Relaxed structures from a DFT study of interstitial F at the Sb core of the 30° Shockley partial in GaSb (F-43m)

They can include metastable forms and reference structures, such as a clean host or a free molecule. Learned potentials proposed many of the starting structures, and made any amorphous part.

The defect in the dipole's cell (FGa288Sb288, charge +1), relaxed in r2SCAN:
577
Lattice="23.1983 -21.2788 1.0439 21.9976 21.2788 -0.9209 0 0 17.3492" pbc="T T T"
Sb 13.513 10.176 -0.388
Ga 16.038 11.049 -0.251
Ga 31.074 11.068 -0.319
Sb 18.601 6.635 -0.2
Sb 26.127 6.624 -0.169
Ga 21.11 7.508 -0.168
Ga 28.623 7.505 -0.225
Sb 21.08 10.164 -0.184
Sb 28.59 10.157 -0.235
Ga 23.585 11.042 -0.181
Sb 16.067 13.715 -0.222
Ga 18.588 14.593 -0.152
Ga 26.084 14.586 -0.178
Sb 23.705 3.085 -0.079
Ga 18.666 3.98 -0.126
Ga 26.2 3.971 -0.106
Sb 23.587 13.699 -0.144
Sb 26.114 17.235 -0.101
Sb 18.658 17.253 -0.06
Ga 16.46 0.449 0.047
Ga 21.179 18.152 -0.039
Sb 14.019 -0.477 0.129
Ga 23.827 0.431 0.053
Ga 14.029 -3.139 0.295
Ga 29.067 -3.097 0.267
Sb 31.692 -7.503 0.436
Sb 34.226 -3.879 0.434
Ga 11.606 -6.823 0.49
Ga 34.21 -6.566 0.536
Sb 11.62 -4.211 0.493
Sb 9.075 -7.58 0.631
Ga 6.572 -3.064 0.705
Ga 36.772 -3.04 0.928
Ga 4.321 0.409 1.017
Sb 6.771 -0.464 1.119
Sb 44.592 -0.459 1.178
Ga 42.118 0.446 1.25
Sb 4.576 3.075 1.31
Sb 36.936 -0.396 1.415
Ga 7.124 3.949 1.38
Sb 7.191 6.623 1.499
Ga 37.319 4.054 1.624
Sb 37.358 6.693 1.663
Ga 9.722 7.501 1.697
Sb 12.351 3.034 1.849
Sb 34.835 3.215 1.829
Ga 32.362 7.566 1.798
Sb 32.34 10.205 1.822
Ga 12.256 11.098 1.753
Sb 10.374 -0.685 1.927
Sb 14.809 6.633 1.864
Sb 29.887 6.635 1.934
Sb 17.309 10.175 1.931
Ga 27.338 11.039 1.942
Ga 14.854 3.969 1.952
Ga 29.949 3.979 2.005
Sb 22.37 6.625 2.011
Ga 17.325 7.513 1.953
Ga 24.871 7.504 2.001
Sb 24.839 10.159 1.985
Ga 19.822 11.051 1.982
Sb 19.838 13.712 2.021
Sb 27.331 13.69 1.971
Ga 22.347 14.596 2.034
Sb 32.521 -0.438 2.131
Sb 19.937 3.091 2.067
Sb 27.463 3.088 2.065
Ga 22.439 3.969 2.077
Sb 22.405 17.255 2.126
Ga 24.911 18.158 2.094
Sb 25.13 -0.454 2.211
Ga 12.728 0.412 2.245
Ga 20.089 0.44 2.24
Ga 27.623 0.434 2.169
Ga 22.773 -17.27 2.348
Sb 17.601 -0.446 2.285
Sb 20.267 -18.168 2.386
Sb 22.841 -14.613 2.436
Ga 25.353 -13.729 2.445
Ga 22.833 -6.643 2.443
Sb 22.77 -3.986 2.371
Ga 17.746 -3.101 2.393
Ga 25.273 -3.108 2.376
Ga 17.852 -13.709 2.499
Sb 17.856 -11.058 2.524
Sb 25.375 -11.068 2.478
Ga 20.355 -10.177 2.477
Ga 27.89 -10.189 2.527
Sb 20.33 -7.522 2.458
Sb 27.88 -7.528 2.498
Ga 15.31 -6.657 2.533
Sb 15.264 -4.002 2.476
Sb 30.353 -3.98 2.479
Ga 32.863 -3.055 2.531
Ga 30.395 -6.641 2.579
Ga 10.312 -3.259 2.59
Sb 32.942 -11.097 2.687
Ga 12.848 -10.215 2.659
Sb 12.829 -7.573 2.687
Sb 35.476 -7.501 2.739
Ga 34.81 0.703 2.667
Ga 7.823 -6.699 2.816
Sb 7.809 -4.061 2.826
Ga 38.008 -6.656 2.979
Sb 38.065 -3.993 3.071
Ga 40.612 -3.128 3.159
Sb 3.055 -0.451 3.18
Ga 0.584 0.453 3.278
Sb 40.889 -0.473 3.404
Ga 38.42 0.392 3.515
Sb 8.477 3.188 3.583
Ga 8.764 0.571 3.67
Sb 38.542 3.084 3.738
Ga 36.114 7.561 3.849
Ga 11.033 3.95 3.944
Sb 11.025 6.623 3.898
Ga 33.629 4.17 3.988
Sb 33.592 6.777 3.979
Ga 13.536 7.529 4.008
Sb 13.527 10.201 3.951
Ga 31.092 11.061 4.015
Sb 18.594 6.63 4.14
Ga 28.634 7.518 4.108
Sb 28.597 10.17 4.101
Ga 16.046 11.071 4.088
Sb 16.063 13.736 4.12
Sb 16.143 3.09 4.165
Sb 31.21 3.09 4.158
Ga 18.656 3.971 4.216
Ga 26.203 3.969 4.229
Sb 26.139 6.626 4.166
Ga 21.104 7.508 4.171
Sb 21.083 10.167 4.153
Ga 23.59 11.05 4.156
Sb 23.602 13.71 4.191
Ga 18.584 14.601 4.192
Ga 26.106 14.6 4.155
Sb 26.163 17.26 4.232
Ga 31.279 0.408 4.31
Sb 23.71 3.087 4.256
Sb 18.642 17.26 4.292
Ga 21.16 18.154 4.305
Sb 28.807 -0.455 4.392
Sb 21.389 -0.45 4.395
Ga 16.277 0.441 4.426
Ga 23.876 0.434 4.373
Sb 24.008 -18.163 4.513
Ga 26.536 -17.269 4.516
Ga 21.506 -3.104 4.529
Sb 13.779 -0.47 4.533
Ga 19.024 -17.273 4.57
Sb 26.604 -14.609 4.617
Ga 21.59 -13.726 4.612
Sb 21.605 -11.067 4.644
Ga 24.112 -10.186 4.643
Sb 24.092 -7.527 4.622
Ga 19.075 -6.644 4.627
Sb 19.014 -3.99 4.559
Sb 26.544 -3.994 4.569
Ga 13.997 -3.116 4.637
Ga 29.052 -3.101 4.611
Sb 19.089 -14.615 4.65
Ga 29.129 -13.729 4.689
Sb 29.162 -11.063 4.709
Ga 16.606 -10.18 4.702
Sb 16.581 -7.53 4.687
Ga 26.603 -6.652 4.651
Sb 14.119 -11.084 4.794
Ga 31.686 -10.178 4.83
Sb 31.699 -7.501 4.772
Ga 11.541 -6.633 4.839
Sb 11.504 -3.963 4.843
Sb 34.247 -3.881 4.768
Ga 34.22 -6.567 4.87
F 10.157 0.378 4.907
Sb 9.069 -7.569 4.966
Ga 6.68 -3.142 5.068
Ga 36.815 -3.083 5.244
Sb 6.875 -0.472 5.236
Ga 34.897 0.698 5.18
Ga 4.396 0.472 5.309
Sb 44.516 -0.456 5.549
Ga 42.035 0.447 5.639
Sb 4.611 3.125 5.632
Sb 37.181 -0.466 5.698
Ga 7.154 4.019 5.737
Sb 7.193 6.675 5.83
Ga 37.346 4.06 5.918
Sb 37.368 6.696 5.996
Ga 9.732 7.511 6.03
Sb 34.876 3.196 6.079
Ga 12.258 11.104 6.093
Sb 12.321 3.044 6.192
Sb 14.802 6.625 6.207
Ga 32.356 7.575 6.182
Sb 32.339 10.211 6.179
Ga 14.84 3.956 6.301
Ga 29.94 3.984 6.305
Sb 22.373 6.626 6.345
Sb 29.88 6.639 6.273
Ga 17.319 7.509 6.293
Ga 24.875 7.503 6.333
Sb 17.308 10.172 6.265
Sb 24.839 10.159 6.321
Ga 19.823 11.048 6.319
Ga 27.338 11.036 6.281
Sb 27.325 13.688 6.316
Sb 32.745 -0.381 6.413
Sb 19.943 3.092 6.401
Sb 27.456 3.088 6.406
Ga 22.443 3.97 6.413
Sb 19.844 13.709 6.354
Ga 22.354 14.597 6.366
Ga 24.923 18.162 6.416
Ga 20.117 0.44 6.538
Sb 22.415 17.257 6.451
Sb 17.637 -0.452 6.556
Sb 25.095 -0.457 6.577
Ga 27.574 0.433 6.551
Sb 20.252 -18.166 6.728
Ga 22.761 -17.266 6.689
Sb 22.766 -3.989 6.713
Ga 17.748 -3.106 6.716
Ga 25.268 -3.11 6.717
Ga 12.517 0.431 6.725
Sb 22.835 -14.609 6.776
Ga 17.86 -13.705 6.83
Ga 25.348 -13.722 6.785
Sb 25.376 -11.061 6.815
Ga 20.357 -10.177 6.817
Sb 20.328 -7.522 6.801
Sb 27.89 -7.517 6.834
Ga 22.83 -6.645 6.785
Sb 15.266 -4.009 6.793
Sb 30.377 -3.957 6.81
Sb 17.858 -11.055 6.863
Ga 27.893 -10.18 6.866
Sb 12.834 -7.578 6.948
Ga 15.317 -6.662 6.857
Ga 30.409 -6.624 6.912
Ga 32.892 -3.017 6.853
Sb 32.946 -11.089 7.028
Ga 12.849 -10.218 6.959
Sb 35.472 -7.496 7.083
Ga 10.302 -3.229 7.127
Ga 7.819 -6.714 7.159
Sb 7.816 -4.074 7.24
Ga 38.001 -6.65 7.332
Sb 38.045 -3.986 7.439
Ga 40.587 -3.115 7.511
Sb 3.112 -0.445 7.468
Ga 7.883 0.457 7.529
Ga 0.635 0.456 7.566
Sb 10.259 -0.639 7.743
Sb 40.766 -0.452 7.799
Sb 8.389 3.071 7.909
Ga 38.277 0.482 7.951
Sb 38.513 3.141 8.089
Sb 10.982 6.58 8.241
Ga 36.112 7.565 8.183
Ga 10.972 3.891 8.28
Ga 33.645 4.007 8.3
Sb 33.628 6.663 8.304
Ga 13.506 7.5 8.344
Sb 13.514 10.18 8.288
Ga 28.624 7.505 8.449
Sb 28.591 10.157 8.439
Ga 16.039 11.051 8.423
Ga 31.075 11.068 8.354
Sb 16.167 3.086 8.498
Sb 31.177 3.119 8.484
Ga 18.667 3.98 8.55
Sb 18.602 6.637 8.476
Sb 26.127 6.625 8.506
Ga 21.111 7.51 8.508
Sb 21.083 10.168 8.492
Ga 23.589 11.046 8.495
Sb 16.068 13.717 8.453
Sb 23.591 13.705 8.531
Ga 18.589 14.594 8.522
Ga 26.091 14.59 8.497
Ga 31.406 0.476 8.556
Sb 23.706 3.084 8.595
Ga 26.2 3.97 8.568
Sb 26.118 17.247 8.577
Sb 18.658 17.255 8.614
Ga 21.179 18.153 8.635
Sb 21.337 -0.451 8.745
Sb 28.912 -0.447 8.689
Ga 16.443 0.444 8.729
Ga 23.827 0.43 8.726
Sb 24.017 -18.16 8.841
Ga 26.54 -17.263 8.849
Sb 13.996 -0.474 8.794
Ga 19.02 -17.269 8.915
Sb 18.999 -3.987 8.898
Sb 26.556 -3.986 8.904
Ga 21.494 -3.105 8.868
Ga 29.067 -3.097 8.941
Sb 19.084 -14.61 8.99
Sb 26.608 -14.604 8.951
Ga 21.587 -13.725 8.952
Ga 29.13 -13.719 9.033
Sb 21.608 -11.066 8.982
Ga 16.595 -10.185 9.04
Ga 24.116 -10.184 8.982
Sb 16.566 -7.532 9.027
Sb 24.1 -7.525 8.958
Ga 19.062 -6.643 8.966
Ga 26.611 -6.645 8.986
Ga 14.03 -3.132 8.971
Sb 14.097 -11.064 9.129
Sb 29.159 -11.056 9.052
Sb 31.693 -7.498 9.113
Sb 34.227 -3.877 9.11
Ga 31.685 -10.175 9.169
Ga 11.608 -6.816 9.165
Ga 34.211 -6.563 9.212
Sb 11.62 -4.203 9.168
Sb 9.077 -7.579 9.303
Ga 6.607 -3.129 9.433
Ga 36.772 -3.039 9.602
Sb 6.64 -0.457 9.656
Ga 4.207 0.48 9.722
Sb 44.594 -0.458 9.855
Ga 42.119 0.446 9.926
Sb 4.569 3.121 9.985
Sb 36.937 -0.395 10.089
Ga 7.128 3.985 10.063
Sb 7.182 6.649 10.169
Ga 37.32 4.055 10.298
Sb 37.358 6.693 10.336
Ga 9.718 7.5 10.373
Ga 12.255 11.096 10.429
Sb 12.354 3.037 10.509
Sb 34.835 3.216 10.503
Sb 14.807 6.632 10.538
Ga 32.363 7.564 10.471
Sb 32.342 10.202 10.493
Ga 14.858 3.97 10.624
Sb 29.887 6.635 10.608
Ga 17.323 7.513 10.629
Sb 17.307 10.174 10.606
Ga 27.339 11.037 10.616
Sb 27.33 13.689 10.647
Sb 10.351 -0.68 10.67
Sb 19.939 3.09 10.742
Sb 27.463 3.088 10.739
Ga 29.949 3.979 10.679
Sb 22.371 6.625 10.686
Ga 24.872 7.503 10.676
Sb 24.839 10.158 10.66
Ga 19.821 11.05 10.657
Sb 19.837 13.711 10.696
Ga 22.346 14.595 10.71
Sb 32.521 -0.438 10.806
Ga 27.624 0.433 10.843
Ga 22.441 3.969 10.752
Sb 22.4 17.254 10.801
Ga 24.906 18.151 10.773
Sb 25.132 -0.455 10.885
Ga 12.724 0.423 10.923
Ga 20.091 0.439 10.914
Ga 22.771 -17.267 11.023
Sb 22.77 -3.988 11.045
Sb 17.604 -0.45 10.956
Sb 20.266 -18.167 11.06
Sb 22.839 -14.611 11.112
Ga 25.351 -13.727 11.124
Sb 20.331 -7.524 11.132
Ga 22.834 -6.644 11.118
Sb 15.266 -4.006 11.148
Ga 17.749 -3.104 11.067
Ga 25.274 -3.109 11.051
Ga 17.853 -13.71 11.173
Sb 17.857 -11.059 11.197
Sb 25.374 -11.067 11.155
Ga 20.356 -10.178 11.152
Ga 27.887 -10.183 11.208
Sb 27.879 -7.524 11.176
Ga 15.313 -6.66 11.206
Sb 30.353 -3.979 11.155
Ga 32.863 -3.054 11.207
Ga 12.85 -10.219 11.331
Ga 30.395 -6.639 11.256
Ga 10.336 -3.262 11.282
Ga 34.81 0.704 11.342
Sb 32.941 -11.097 11.365
Sb 12.833 -7.578 11.357
Sb 35.475 -7.503 11.415
Ga 7.826 -6.715 11.491
Sb 7.84 -4.075 11.545
Ga 38.007 -6.657 11.654
Sb 38.063 -3.994 11.745
Ga 8.115 0.441 11.704
Ga 40.609 -3.129 11.833
Sb 3.037 -0.459 11.889
Ga 0.568 0.454 11.965
Sb 40.888 -0.474 12.079
Ga 38.419 0.393 12.191
Sb 8.43 3.062 12.222
Sb 38.541 3.084 12.413
Ga 36.114 7.559 12.523
Ga 10.998 3.879 12.604
Sb 10.993 6.571 12.572
Sb 13.514 10.177 12.626
Ga 33.629 4.17 12.663
Sb 33.592 6.777 12.654
Ga 13.511 7.497 12.681
Ga 31.095 11.052 12.688
Sb 16.145 3.088 12.836
Sb 31.21 3.091 12.833
Sb 18.593 6.628 12.814
Sb 26.139 6.625 12.84
Ga 21.104 7.506 12.846
Ga 28.634 7.517 12.782
Sb 21.082 10.165 12.828
Sb 28.597 10.168 12.775
Ga 23.588 11.047 12.832
Ga 16.034 11.057 12.762
Sb 16.055 13.725 12.795
Ga 26.105 14.592 12.833
Sb 23.711 3.086 12.93
Ga 18.659 3.97 12.89
Ga 26.203 3.969 12.904
Sb 23.6 13.707 12.866
Ga 18.578 14.594 12.867
Sb 26.155 17.251 12.91
Ga 23.879 0.434 13.046
Ga 31.279 0.409 12.985
Sb 18.635 17.254 12.966
Ga 21.152 18.15 12.98
Sb 21.393 -0.451 13.067
Sb 28.807 -0.455 13.067
Ga 16.289 0.441 13.097
Sb 24.001 -18.162 13.19
Ga 19.024 -17.273 13.245
Ga 26.526 -17.266 13.206
Sb 19.016 -3.992 13.233
Sb 26.544 -3.994 13.245
Ga 21.508 -3.105 13.204
Sb 13.791 -0.478 13.203
Sb 19.089 -14.615 13.326
Sb 26.601 -14.608 13.298
Ga 21.59 -13.726 13.289
Sb 21.604 -11.067 13.32
Ga 24.111 -10.187 13.32
Sb 24.092 -7.528 13.298
Ga 26.602 -6.651 13.329
Ga 19.077 -6.646 13.301
Ga 14.004 -3.127 13.313
Ga 29.052 -3.1 13.286
Ga 29.126 -13.731 13.372
Sb 29.16 -11.064 13.388
Ga 16.607 -10.182 13.376
Sb 16.582 -7.532 13.361
Sb 31.698 -7.503 13.448
Sb 34.246 -3.882 13.443
Sb 14.12 -11.087 13.467
Ga 31.685 -10.181 13.508
Ga 11.548 -6.654 13.513
Ga 34.219 -6.568 13.545
Sb 11.518 -3.988 13.526
Sb 9.073 -7.582 13.641
Ga 6.669 -3.148 13.761
Ga 36.815 -3.084 13.919
Sb 6.91 -0.486 13.906
Ga 34.896 0.698 13.855
Ga 4.414 0.438 14.008
Sb 44.506 -0.461 14.233
Ga 42.028 0.447 14.316
Sb 4.599 3.099 14.312
Sb 37.18 -0.466 14.373
Ga 7.146 3.965 14.393
Sb 7.194 6.633 14.495
Ga 37.345 4.06 14.594
Sb 37.367 6.697 14.671
Ga 9.725 7.492 14.705
Sb 34.875 3.196 14.754
Ga 12.254 11.095 14.767
Sb 12.317 3.024 14.869
Sb 14.794 6.616 14.881
Sb 29.88 6.639 14.948
Ga 32.355 7.574 14.857
Sb 17.303 10.166 14.939
Sb 32.34 10.209 14.855
Ga 14.84 3.949 14.97
Ga 29.94 3.984 14.98
Sb 22.373 6.625 15.02
Ga 17.314 7.503 14.966
Ga 24.874 7.502 15.007
Sb 24.838 10.156 14.996
Ga 19.819 11.043 14.993
Ga 27.337 11.033 14.955
Sb 19.84 13.703 15.028
Sb 27.324 13.682 14.992
Ga 22.349 14.592 15.042
Sb 32.745 -0.381 15.088
Sb 19.944 3.091 15.076
Sb 27.456 3.088 15.081
Ga 22.444 3.969 15.087
Sb 22.407 17.25 15.124
Ga 24.913 18.152 15.094
Sb 17.646 -0.455 15.226
Ga 20.124 0.44 15.21
Ga 27.574 0.433 15.226
Sb 25.094 -0.456 15.252
Sb 20.25 -18.167 15.405
Ga 22.76 -17.268 15.369
Sb 22.766 -3.988 15.389
Ga 17.753 -3.109 15.391
Ga 25.268 -3.109 15.393
Ga 12.56 0.412 15.417
Sb 22.835 -14.611 15.453
Ga 17.859 -13.705 15.506
Ga 25.348 -13.725 15.467
Sb 17.857 -11.055 15.539
Sb 25.376 -11.064 15.494
Ga 20.356 -10.177 15.493
Ga 27.894 -10.184 15.546
Sb 20.327 -7.522 15.477
Sb 27.89 -7.52 15.511
Ga 15.32 -6.665 15.532
Ga 22.829 -6.644 15.46
Sb 15.272 -4.012 15.47
Sb 30.376 -3.958 15.485
Ga 32.892 -3.017 15.528
Ga 12.851 -10.225 15.635
Sb 12.838 -7.586 15.626
Ga 30.408 -6.624 15.587
Sb 32.943 -11.104 15.701
Sb 35.47 -7.504 15.756
Ga 7.82 -6.726 15.831
Ga 10.298 -3.255 15.797
Sb 7.811 -4.095 15.919
Ga 37.998 -6.654 16.006
Sb 38.043 -3.989 16.114
Ga 40.584 -3.118 16.187
Sb 3.112 -0.462 16.153
Ga 7.849 0.424 16.25
Ga 0.64 0.451 16.241
Sb 10.261 -0.655 16.365
Sb 40.762 -0.454 16.476
Ga 38.274 0.482 16.626
Sb 8.393 3.045 16.576
Sb 38.512 3.14 16.764
Sb 10.982 6.569 16.915
Ga 36.112 7.565 16.859
Ga 10.971 3.877 16.964
Ga 33.645 4.008 16.976
Sb 33.627 6.664 16.981
Ga 13.504 7.495 17.021
Ga 31.406 0.476 17.231
Sb 16.164 3.087 17.173
Sb 31.177 3.119 17.159
Sb 21.337 -0.45 17.421
Sb 28.912 -0.446 17.364
Sb 24.019 -18.166 17.518
Ga 26.547 -17.281 17.537
Ga 21.494 -3.104 17.543
Ga 19.019 -17.269 17.591
Sb 26.612 -14.619 17.628
Ga 21.586 -13.725 17.628
Sb 24.099 -7.524 17.634
Ga 19.061 -6.643 17.642
Sb 19 -3.987 17.575
Sb 26.555 -3.986 17.579
Sb 19.084 -14.611 17.666
Ga 29.14 -13.749 17.707
Sb 21.608 -11.066 17.657
Sb 29.163 -11.077 17.724
Ga 16.595 -10.185 17.716
Ga 24.114 -10.183 17.657
Sb 16.565 -7.532 17.705
Ga 26.611 -6.645 17.661
Sb 14.096 -11.065 17.808
Ga 31.683 -10.182 17.84
